Calculated properties

r²SCAN run on GaAs (gallium arsenide) [F-43m], Au_Ga at the perfect screw dislocation, Burgers vector 1/2⟨110⟩, line along ⟨110⟩, core structure: glide set, reconstructed with a double period, one defect per 16.0 Å of line finished: d_min(Au–X) in bulk, X = any neighboring atom, charge state -1 = 2.49 Å, Löwdin charge of Au in the bulk, charge state -1 = 0.67 e, Hirshfeld magnetic moment of Au in the bulk in charge state -1 = 0.20 μ_B